r2SCAN molecular dynamics run on initially bare Si(100), with buckled dimers (p(2×2)), after adding 13.5 F per nm², one impact of a neutral 50 eV Ar atom, incident along the normal, aimed at a point 0.1 Å from the middle of the widest gap between the top atoms, on a line that passes 1.44 Å from F 0.5 Å below the top and 0.89 Å from Si 3.5 Å below the top, slab at 0 K, depths below the host's highest atom, negative above it (remark: one trajectory, not a mean) finished: distance from the impinging particle to its closest neighbor after 515.3 fs of simulation time = 2.78 Å